Calculations on Na4Si3Ge [Pmm2] (+1% equibiaxial strain in (010)) with r2SCAN yield an a-axis lattice constant of 3.861 Å, a lattice parameter b of 4.668 Å, a lattice constant c of 10.77 Å, a D_calc of 2.129 g cm⁻³, an average nearest-neighbor distance of 2.736 Å and a minimum first-shell distance around Na of 3.115 Å.